Simulation summary

trigonal Ni₅Ga₂Te₄ (#164) by r²SCAN+rVV10 => ΔHf -0.24 eV/atom
tetragonal LiCrBO₄ (#82) by DFT (PBE) => magnetic moment 0.00 μ_B/atom
tetragonal Pb₄MgTi₂WO₁₂ (#139) by DFT (r2SCAN) => magnetic moment 0.00 μ_B/atom
monoclinic Ti₂Ge₃O₁₀ (#8) by DFT (r2SCAN) => ΔHf -2.40 eV/atom